Simulation summary

We ran rev-vdW-DF2 on r2SCAN+rVV10 geometries on the reaction Na-O + H2 → Na-H + H-O of one molecule with one Na-O bond in Na₂Si₂O₅ glass (at one 2.34 Å bond picked for a low transition state and for a low product, with the attacked Na bonded to 4 O, and the leaving O to 1 Si and 3 Na at angles of 101°, 104° and 135° to the bond) (remark: the same calculation in r2SCAN+rVV10 missed its lab check on reaction energies; a learned potential made the glass; other bonds change too; the search is unsure in glasses with a metal; the attacked bond doesn't fully break) and found that its overall reaction energy from the free gas molecule and guest-free glass to the product (negative if downhill) is 0.54 eV.
We ran r2SCAN+rVV10//rev-vdW-DF2 on the reaction Mo(NH3)(PF3)3* → Mo(NH3)(PF3)2* + PF3* on Mo/N-terminated β-Mo2N(001) (remark: this method puts whole depositions too far uphill) and found that its ΔE of reaction with adsorbates at infinite separation is -0.44 eV.
We ran HSE06-D3(BJ)//r2SCAN+rVV10 on the etch step (*O)SiF3 + HCl(g) + NH3(g) → *OH + NH3(g) + SiClF3(g) (HCl breaking the last Si-O back bond, with NH3 as the proton's relay; once the site has reacted with 2 HF) on α-cristobalite SiO₂ cut along the (101) plane and hydroxylated to 4.9 Q³ Si–OH groups per nm² (supercell cross-section 1.63 nm²) (remark: not checked against measurements) and found that its reaction energy ΔEr (free reactants → free products) is 0.56 eV, its ΔE_rxn (separated reactants → separated products, best site found) is 0.38 eV and its reaction energy before product desorption (relative to isolated reactants) is -0.57 eV.
When the ligand transfer F* + BBr3 → Br* + BFBr2, which hands Br to a top Zn atom (originally bonded to 5 F) on (110) surface of ZnF₂ (1.65 nm^2 surface supercell) is calculated with RPBE//r2SCAN+rVV10 (remark: not checked against measurements; the product has a lower form), the reaction energy ΔE = E(separated products) − E(separated reactants) is -0.40 eV and the product desorption energy is -0.26 eV.
We ran rev-vdW-DF2 on the reaction Cu(CF3C(O)CC(CF3)O)(vtms)* → Cu(vtms)* + CF3C(O)CC(CF3)O* on Al/Cu-terminated η2-CuAl(001) (axes b < c < a) (vtms: vinyltrimethylsilane, SiC5H12) (remark: this method puts whole depositions too far uphill) and found that its ΔE of reaction with adsorbates at infinite separation is -0.77 eV.
When the etch step (*Ge)GeF3 + F(g) → *Ge• + GeF4(g) (F• breaking the last Ge-Ge back bond; once the site has reacted with 2 HF) on Ge(110) with a full layer of H, one on each top Ge atom (1.36 nm^2 surface supercell) is calculated with HSE06-D3(BJ)//r2SCAN+rVV10 (remark: not checked against measurements), the reaction energy ΔE = E(separated products) − E(separated reactants) is -3.16 eV, the ΔE from separated reactants to adsorbed products, prior to desorption is -3.48 eV and the product desorption energy is 0.31 eV.
We ran RPBE//rev-vdW-DF2 on the reaction Ir(CH2CHCH2)(CH2CCH2)* → Ir(CH2CHCH2)* + CH2CCH2* on Si-terminated IrSi(011) (axes b < a < c) precovered with 15.3 Si per nm² (cell cross-section 1.57 nm^2) (remark: this method puts whole depositions too far uphill; the surface itself rearranges; an adsorbed state may be short-lived; the layer is metastable) and found that its ΔE of reaction with adsorbates at infinite separation is -1.41 eV.
When the reaction Mo((CH3)3CN)2(CH3NCH2)(N(CH3)2)* → Mo((CH3)3CN)2(N(CH3)2)* + CH3NCH2* on Si-terminated Mo5Si3(110) is calculated with optB88-vdW//rev-vdW-DF2 (remark: this method puts whole depositions too far uphill), the ΔE of reaction with adsorbates at infinite separation is -1.62 eV.
When the reaction Ru(acac)* → Ru(CH3C(O)CHC(CH2)O)* + H* on Al/Ru-terminated RuAl(110) (acac: acetylacetonate) is calculated with RPBE//rev-vdW-DF2 (remark: this method puts whole depositions too far uphill), the ΔE of reaction with adsorbates at infinite separation is -0.29 eV.
We ran r2SCAN+rVV10 on the reaction Si-O + NH3 → Si-NH2 + H-O of one molecule with one Si-O bond in ZrSiO₄ glass (one typical bond, r(Si–O) = 1.68 Å, CN(attacked Si) = 4 O, CN(leaving O) = 2 Si + 1 Zr, θ at O = 87°, 123° relative to the bond) (remark: this method missed its lab check on reaction energies; a learned potential made the glass; other bonds change too; the search is unsure in glasses with a metal) and found that its overall reaction energy from the free gas molecule and guest-free glass to the product (negative if downhill) is 0.90 eV.
We ran RPBE//rev-vdW-DF2 on the reaction SiH2CH3* → SiHCH3* + H* on Ni/Si-terminated NiSi(010) (axes b < a < c) (remark: not checked against measurements; a bond is so stretched that an adsorbate may be little more than its pieces) and found that its ΔE of reaction with adsorbates at infinite separation is -0.58 eV.
When the reaction Pt(CH3)(Cp)* → Pt(Cp)* + CH3* on Pt(111) is calculated with RPBE//rev-vdW-DF2 (remark: this method puts whole depositions too far uphill; an adsorbate's ring lies on the surface, and has nearly left its metal), the ΔE of reaction with adsorbates at infinite separation is -0.65 eV.
We ran HSE06-D3(BJ)//r2SCAN+rVV10 with a ωB97M-V cluster correction on the etch step (*N)3Si(NH2) + HF(g) + H2O(g) → (*N)3SiF + H2O(g) + NH3(g) (HF replacing NH2, with H2O as the proton's relay) on β-Si₃N₄(10-10) (NH₂: 4.5 nm⁻², NH: 4.5 nm⁻²) (supercell cross-section 1.32 nm²) (remark: not checked against measurements) and found that its reaction energy ΔEr (free reactants → free products) is -0.90 eV and its reaction energy before product desorption (relative to isolated reactants) is -1.94 eV.
We ran RPBE//rev-vdW-DF2 on the reaction [CH3][N]1[SiH]2[N]([CH3])[C]12[CH3]* → [CH3][N]1[Si]2[N]([CH3])[C]12[CH3]* + H* on Ni(111) (remark: not checked against measurements) and found that its ΔE of reaction with adsorbates at infinite separation is -0.31 eV.
When the reaction Sc-O + HF → Sc-F + H-O of one molecule with one Sc-O bond in Sc₂O₃ glass (site-averaged over 3 representative bonds) is calculated with r2SCAN+rVV10 (remark: this method missed its lab check on reaction energies; a learned potential made the glass; the search is unsure in glasses with a metal; many such bonds gave no path; at some sites the attacked bond doesn't fully break; at some sites it includes a lasting rearrangement of the glass), the overall reaction energy from the free gas molecule and guest-free glass to the product (negative if downhill) is -0.37 eV.
When the reaction CH3* → CH2* + H* on Ni-terminated δ-Ni2Si(100) (axes b < a < c) precovered with 7.6 CH3 per nm² (cell cross-section 1.05 nm^2) is calculated with optB88-vdW//rev-vdW-DF2 (remark: not checked against measurements; the layer rearranges into a higher form than its reference, and a lower one may exist; the search may have missed a lower arrangement of the layer), the ΔE of reaction with adsorbates at infinite separation is 0.39 eV.